First-principles data

Formula & Space group & Case & Functional & Remark & Result \\
\hline
Ni & Fm-3m & solute Au on the (111) surface, unreconstructed, with the B step (close-packed, with a triangular microfacet), on the vicinal (332) surface with terraces 11.3 Å wide, one Au per 7.3 Å of step, with Au as an adatom on the terrace, in an fcc hollow & PBEsol & - & height relative to the unrelaxed terrace 2.00 Å; shortest Au-Ni interatomic distance 2.49 Å \\
a-SiOCN containing 11 at.% H (Si$_{40}$O$_{40}$N$_{18}$C$_{10}$H$_{14}$ cell) & - & reaction Si-O + H2O → Si-OH + H-O of one molecule with one Si-O bond, a single typical 1.62 Å bond between the attacked Si (bound to 3 O, 1 N) and the leaving O (bound to 2 Si, bond angle 120°) & transition-state theory on r2SCAN+rVV10 & not checked against measurements; the glass is a bond-switching model; may be several orders of magnitude too high; the attacked bond doesn't fully break; no tunnelling or back reaction & log10 of the reaction rate constant k in s⁻¹ at 25 °C, starting from the molecular precursor state beside the bond -25.2; log10 of the rate in s⁻¹, normalized per bond, at the equilibrium gas loading for 1 bar and 25 °C -25.2 \\
pre-reaction complex of the gas-phase ligand exchange AlF$_{3}$ + Al(CH$_{3}$)$_{2}$Cl → AlClF$_{2}$ + Al(CH$_{3}$)$_{2}$F & - & S = 0 & ωB97X-D3(BJ) & - & Al–F separation for the bond that undergoes scission in the reaction 1.79 Å; Mayer bond order (MBO) of the Al–F bond cleaved during the reaction 0.63; Al–Cl separation for the bond that undergoes scission in the reaction 2.10 Å; Mayer bond order (MBO) of the Al–Cl bond cleaved during the reaction 1.20; Al-Cl bond distance (bond that forms during the reaction) 3.97 Å; Mayer bond order for the aluminum–chlorine bond established in the course of the reaction 0.00 \\
bare Mo(110) slab & - & reaction Si(OH)(OtBu)3 → Si(OH)(OtBu)2* + OtBu* (Si(OH)(OtBu)3 = tris(tert-butoxy)(hydroxy)silane), 1.12 nm² supercell, gas pressure 10 Pa & transition-state theory on rev-vdW-DF2//r2SCAN+rVV10 & this method missed its lab check on sticking probabilities; crowded by its periodic images; with estimated vibrations & log k$_{b}$ (base 10, backward reaction, s⁻¹) at 250 °C -1.2; base-10 logarithm of the reactive sticking coefficient, 250 °C 0.0 \\
isolated system of one neutral rubidium atom and one neutral cadmium atom & - & lowest state found, impact parameter b = 0, vs. E$_{cm}$ & scalar-relativistic CCSD(T) & not checked against measurements & minimum internuclear distance at a collision energy of 1 eV 2.720 Å; minimum internuclear distance at a collision energy of 3 eV 2.307 Å; minimum internuclear distance at a collision energy of 10 eV 1.853 Å; minimum internuclear distance at a collision energy of 30 eV 1.505 Å; minimum internuclear distance at a collision energy of 100 eV 1.177 Å; minimum internuclear distance at a collision energy of 300 eV 0.924 Å \\
gas-phase reaction SiHCl$_{3}$ + HI → SiHCl$_{2}$I + HCl & - & - & transition-state theory with Eckart tunneling on CCSD(T)//ωB97X-D3(BJ) & the same calculation in ωB97M-V missed its lab check on rates; its basis overbinds saddles with such heavy atoms, so the barrier is probably too low & decadic logarithm of the reaction rate constant in cm³ per molecule per second at 100 °C in the high-pressure limit -37.4; decadic logarithm of the reaction rate constant in cm³ per molecule per second at 200 °C in the high-pressure limit -32.1; decadic logarithm of the reaction rate constant in cm³ per molecule per second at 300 °C in the high-pressure limit -28.7; decadic logarithm of the reaction rate constant in cm³ per molecule per second at 400 °C in the high-pressure limit -26.3 \\
Si$_{3}$N$_{4}$/Al$_{0.25}$Ga$_{0.75}$N system (polar Al$_{0.25}$Ga$_{0.75}$N orientations) & - & N atom (bonded to 3 Ga at 1.88 Å; 5.6 Å from the defect's centre; 0.8 Å into the Al0.25Ga0.75N from the interface at the N face (000-1) of Al0.25Ga0.75N) at an N vacancy (charge -1; 2.3 Å into the amorphous Si3N4 from the interface at the N face (000-1) of Al0.25Ga0.75N) in a stack & r2SCAN ΔSCF on HSE06 geometries & atoms' shifts narrowly missed their lab check; one small model of the interface; includes a wider rearrangement of the stack; a bond of the stack has broken & N 1s binding energy shift referenced to the average in the interior of defect-free Al$_{0.25}$Ga$_{0.75}$N -0.90 eV \\
monoclinic (P21/c) ZrO2 with Be on 3.12% of the cation sites and compensating vacancies on 1.56% of the O sites & - & clamped to the polar phase's (001) plane at 0% biaxial strain, in its own lowest orientation, one quasi-random Zr31BeO63 cell & PBEsol & not checked against measurements & mean strain-clamped static permittivity, electronic plus ionic 20.4; static relative permittivity perpendicular to the film plane, strain held fixed, long axis along the normal and twofold axis lying in the plane 16.9; average high-frequency dielectric constant ε$_{∞}$ 5.23; minimum principal static dielectric constant (clamped, constant strain) 16.7; intermediate principal low-frequency dielectric constant at constant strain, ionic plus electronic 22.1; highest principal component of the static clamped-strain permittivity 22.4 \\